crystal, space group, system, functional, remark, result
thortveitite-type Co₂P₂O₇(110), -, slab thickness = 5.0 Å, r2SCAN meta-GGA, -, E_vac − E_VBM 6.36 eV
intermetallic Cr₂FeAl(110), #216, slab thickness = 4.0 Å, WC, doubtful, workfunction 4.47 eV
barium calcium cadmium arsenide (BaCaCdAs₂), #36, "(100) facet, slab thickness = 8.8 Å", HISS, -, calculated smallest direct gap 1.371 eV
Sr2RhGa6, P-3m1, -, DFT (PBEsol), -, atomic volume 20.0 Å³ per atom